{"compound": "amorphous In-Ga-Zn oxide (In:Ga:Zn = 1:3:2)", "system": "Ga atom (neighbours O at 1.78, 1.82, 1.87 and 1.95 Å; nearest metal Ga at 2.75 Å; 2.37 Å from the defect) at an O vacancy (charge +2; the missing O was bonded to 1 In and 2 Ga; nearest metals Ga at 2.4 Å, In at 2.5 Å, Ga at 2.5 Å, Zn at 2.9 Å and Zn at 3.3 Å)", "method": "DFT-r2SCAN", "remark": "not checked against measurements; a learned potential made the glass; without the cell's charged background, about 0.2 eV higher per unit of positive charge; with the core hole its sign may differ", "initial-state Ga 1s binding-energy shift (relative to its element's mean in the defect-free film) [eV]": 0.40, "initial-state Ga 1s binding-energy shift (relative to the same atom without the defect) [eV]": 0.54}
{"compound": "SiHCl₃* → SiCl₃* + H*, Ni/Si-terminated NiSi(111), 1.9 Me-amd nm⁻² precoverage", "system": "1.54 nm² cell, Me-amd: N,N'-dimethylacetamidinate", "method": "rev-vdW-DF2", "remark": "this method missed its lab check on clean surfaces' barriers; the layer rearranges into a higher form than its reference, and a lower one may exist; the search may have missed a lower arrangement of the layer; the clean surface's cell may differ in width", "energy of the transition state less that on the clean surface, both relative to the gas [eV]": 0.03}
{"compound": "bilayer of α-In2Se3-type In2Te3 (fourfold side down) midway between AbBcA BaAcB and AbBcA CbBaC stacking", "system": "sites lettered from the bottom, anions in capitals", "method": "HSE06-D3(BJ) on r2SCAN+rVV10 geometries", "remark": "not checked against measurements; a layer's own planes slip at some shifts, so it may keep its form only by symmetry; sensitive to the layer spacing, which this method didn't relax", "energy relative to AbBcA BaAcB stacking [meV per unit cell]": 40.23}
{"compound": "4H-SiC", "system": "defect pair of a sulfur substitutional on carbon and a boron substitutional on silicon, in its lowest form at each charge", "method": "DD-r2SCAN", "remark": "not checked against measurements", "relaxation volume (charge 0) [Å³]": 3.3, "slope of the formation energy with tensile biaxial strain in the (001) plane (charge 0) [meV/%]": -58, "slope of the formation energy with tensile strain under uniaxial stress along [100] (charge 0, minimum over orientations) [meV/%]": -27, "slope of the formation energy with tensile strain under uniaxial stress along [100] (charge 0, maximum over orientations) [meV/%]": -16}
{"compound": "Si cluster model Si(SiH₃)₃-H undergoing Si-H oxidation by aqueous HO₂⁻", "system": "4 further explicit waters, etchant at 1 mol/L, multistep oxidation", "method": "ωB97M-V/SMD//B3LYP-D4", "remark": "this method missed its lab check", "electronic energy of the reactant complex relative to the separated reactants [kJ/mol]": -30.1, "electronic energy of the first transition state relative to the separated reactants (Si-O forms) [kJ/mol]": -24.1, "electronic energy of the intermediate relative to the separated reactants (adduct) [kJ/mol]": -32.0, "electronic energy of the product complex relative to the separated reactants [kJ/mol]": -460.1}
{"compound": "TaN", "space_group": "Fm3̄m, cubic", "system": "free-standing (111) slab, 2.92 nm thick,, 23 atomic layers, both faces Ta-terminated, 300 K, current along [10-1]", "method": "PBEsol + non-self-consistent spin-orbit coupling on rescaled r2SCAN geometries", "remark": "not checked against measurements", "ballistic conductance per width [G₀/nm]": 32.8, "ballistic conductance per cross-sectional area [×10¹⁵ S/m²]": 0.874, "ratio to the bulk's ballistic conductance per area": 0.555, "ratio to the bulk's conductivity (at the same constant relaxation time)": 0.364}
{"compound": "beta-Ga₂O₃", "space_group": "C2/m, monoclinic", "system": "defect pair of a silicon substitutional on gallium and an aluminum substitutional on gallium, charge +1, at a 6-fold site of Ga and a 4-fold site of Ga, Cs symmetry, local vibrational mode: the highest of 4, mainly a stretch of O-Si", "method": "DFT-r2SCAN", "remark": "its lab check passed, but had no case like this", "harmonic wavenumber [cm-1]": 892, "harmonic wavenumber (³⁰Si in place of ²⁸Si at the defect's Si) [cm-1]": 882, "harmonic wavenumber (¹⁸O in place of ¹⁶O at an O 1.65 Å from the defect's Si) [cm-1]": 874}
{"compound": "reaction of GaFI₂ with HI to form GaI₃ and HF in the gas phase", "method": "ωB97M-V//ωB97X-D3(BJ)", "remark": "this method missed its lab check on activation energies", "activation enthalpy at 298 K (from separated reactants, singlet path) [kJ/mol]": -9.7}
{"compound": "aqueous Si-O bond scission in Si(NH₂)₃-OSiH₃, a silicon oxynitride cluster, by 2 HF", "system": "3 further explicit waters, etchant at 1 mol/L, its parts already together, associative path", "method": "ωB97M-V/C-PCM//B3LYP-D4", "remark": "this method missed its lab check", "Gibbs energy of the third intermediate relative to the separated reactants (adduct, 25 °C) [kJ/mol]": -93.1, "Gibbs energy of the fourth transition state relative to the separated reactants (Si-O breaks, 25 °C) [kJ/mol]": -23.2, "Gibbs energy of the product complex relative to the separated reactants (25 °C) [kJ/mol]": -78.1}
{"compound": "AbC CaB-stacked ZrSSe on HfSe₂, with ZrSSe ordered Se-Zr-S from the bottom", "system": "sites lettered from the bottom, anions in capitals, strained to a common lattice", "method": "DFT (LDA)", "remark": "not checked against measurements; rough, as the gap is nearly or fully closed", "energy relative to AbC AbC stacking [meV per unit cell]": 92.11, "interlayer spacing between the facing atomic planes [Å]": 3.488, "electrostatic potential step (vacuum above minus below) [mV]": 32.8}
{"compound": "amorphous ternary oxide containing indium and zinc in a mole ratio of 1 to 5", "system": "Zn atom (with a share of the trapped electrons; neighbours O at 1.93, 2.00 and 2.05 Å; nearest metal Zn at 2.43 Å; 4.16 Å from the defect) at interstitial H (charge -1; as a hydroxyl; nearest metals Zn at 2.4 Å, Zn at 2.4 Å, Zn at 2.5 Å, Zn at 2.6 Å and Zn at 2.6 Å)", "method": "DFT-r2SCAN", "remark": "such values missed their lab check; a learned potential made the glass; it may ionize in a larger cell; metals trap two of the electrons, and in HSE06 such forms are almost never as stable as charge +1; includes a lasting rearrangement of the glass", "quadrupole coupling C_Q of ⁶⁷Zn [MHz]": -16.6, "field-gradient asymmetry η": 0.71}
{"compound": "monoclinic HfO₂", "system": "defect pair of an indium substitutional on hafnium and a fluorine substitutional on oxygen, on the O site with 3 Hf neighbours at a mean 2.08 Å, net spin 1 μB at charge -1 and 0 μB at charge -2", "method": "HISS", "remark": "one charge is never the lowest (negative U); it has rearranged away from the named sites; this method missed its lab check", "transition level above valence band (-1/-2) [eV]": 5.32, "transition level below conduction band (-1/-2) [eV]": 1.26}
{"compound": "the aqueous cleavage of the Ge-Si bond of GeH2(SiH3)-SiH3 (a cluster model of SiGe) by water", "system": "1 further explicit water, in pure water, direct path with no adduct", "method": "PBE0-D3(BJ)/SMD//B3LYP-D4", "remark": "this method missed its lab check; ωB97M-V's barriers for Ge and SiGe are far above those from measured etch rates", "Gibbs energy barrier at 25 °C (largest rise from the reactants or any minimum reached first) [kJ/mol]": 201.0, "log10 of the Eyring rate per bond in s⁻¹ (25 °C, in pure water)": -22.4}
{"compound": "wurtzite AlN", "system": "defect pair of interstitial hydrogen and a magnesium substitutional on aluminum, charge -1, spin 1/2, about Cs symmetry, nucleus: N with 3 Al at 1.84 to 1.87 Å, 1 Mg at 2.04 Å and 1 H at 2.07 Å, 2.07 Å from the atom with the most spin, mean of 2 alike", "method": "PBEsol on HSE06 geometries", "remark": "this charge is never the stable one", "isotropic ¹⁴N hyperfine coupling a [MHz]": 17.0, "axial ¹⁴N hyperfine coupling b (A∥ = a + 2b) [MHz]": 4.76, "quadrupole coupling eQVzz/h of ¹⁴N [MHz]": -0.65, "net spin on the atom (in its Voronoi cell) [electrons]": 0.092}
{"compound": "ordered Mg₀.₁₂₅Zn₀.₈₇₅Se", "space_group": "F4̄3m, cubic", "system": "ruthenium substitutional on zinc, an ordered alloy, on the 4b site with 4 Se neighbours at a mean 2.47 Å", "method": "DFT-HSE06", "emission width at 300 K (hole capture at charge -1) [eV]": 0.24}
{"compound": "dissociation of adsorbed CH₃C(CH₂)NH₂ into adsorbed CH₃C(CH)NH₂ and H on the Co/Si-terminated CoSi₂(110) surface", "method": "RPBE//rev-vdW-DF2", "activation barrier from the adsorbed reactant [eV]": 1.32, "energy of the transition state relative to the gas-phase reactant [eV]": 0.66}
{"compound": "the gas-phase dissociative ionization e⁻ + CrO2(OH)(OiPr) → CrO2(OH) + OiPr⁺ (rearranged) + 2 e⁻", "method": "PBE0-D3(BJ)//ωB97X-D3(BJ)", "remark": "not checked against measurements; the double hybrid and the other functionals disagree", "thermochemical threshold energy at 0 K [eV]": 8.62}
{"compound": "reaction Ir(MeCp)(cod)* → Ir(cyclo[C(CH2)CHCHCHCH])(cod)* + H* on Ir(211)", "system": "cod: 1,5-cyclooctadiene", "method": "harmonic transition-state theory on r2SCAN+rVV10//rev-vdW-DF2", "remark": "the same calculation in rev-vdW-DF2 missed its lab check on barriers; an adsorbate's ring lies on the surface, and has nearly left its metal", "log10 of the forward rate constant in s⁻¹ (200 °C)": 9.3, "log10 of the forward rate constant in s⁻¹ (300 °C)": 9.9, "log10 of the forward rate constant in s⁻¹ (400 °C)": 10.4, "log10 of the backward rate constant in s⁻¹ (300 °C, per site at unit coverages)": -1.2}
{"compound": "Hf(NEtMe)4 adsorbed on fluorinated bixbyite Y2O3(111), with 3.1 bridging F per nm²", "system": "coverage 0.52 per nm², intact", "method": "r2SCAN+rVV10", "net Bader charge on the adsorbate [e]": -0.08, "vacuum level shift on adsorption [eV]": -0.12}
{"compound": "bare InP(110) surface", "system": "N atom (bonded to 2 C, and to In of the surface) of intact adsorbed pyridine, coverage 0.68 per nm²", "method": "HSE06 ΔSCF on r2SCAN+rVV10 geometries", "remark": "not checked against measurements; less sure, as electrons probably drifted into a level that the hole pulls down", "core-level N 1s binding-energy shift (relative to N bonded to 2 C in gaseous pyridine) [eV]": 0.17}
{"compound": "hydroxylated m-ZrO₂(001) (7.5 bridging OH/nm²) after adsorption of 1.9 HCl/nm²", "system": "1.07 nm² cell", "method": "r2SCAN+rVV10", "number of broken back bonds in the cell": 0}
{"compound": "α-cristobalite SiO2(101) with 4.9 single silanols per nm²", "system": "band of the antisymmetric Si-O stretch of O bonded to Mg and two Si (mixed with the bend of OH bonded to Si; 2 modes per cell) at the reacting site before the step Mg-O-H* + HfCl4 → Mg-O-HfCl3* + HCl (earlier: MgCp2 binds at O-H and loses Cp as CpH, then H2O replaces the grafted group's Cp with OH, releasing CpH), 1.6 nm² cell", "method": "r2SCAN+rVV10", "remark": "such values missed their lab check in r2SCAN+rVV10; other bonds also changed, which the equation doesn't show", "harmonic wavenumber (intensity-weighted mean) [cm-1]": 979, "harmonic wavenumber with D in place of H [cm-1]": 919}
{"compound": "B₄C", "space_group": "Cm, monoclinic", "system": "tellurium substitutional on carbon, on the 2a site with 6 B neighbours at a mean 1.74 Å", "method": "r2SCAN with HSE06 band edges", "remark": "an unsure finite-size correction; the host's gap may be too narrow", "transition level above valence band (+2/0) [eV]": 2.17, "transition level below conduction band (+2/0) [eV]": 1.63}
{"compound": "W", "space_group": "Im3̄m, cubic", "system": "magnesium atoms randomly occupying tungsten lattice sites, 3.0 per 100 lattice sites", "method": "DFT-PBEsol", "shortest distance from Mg to the nearest Mg [Å]": 2.70, "shortest distance from Mg to the nearest W [Å]": 2.74, "shortest distance from W to the nearest W [Å]": 2.64}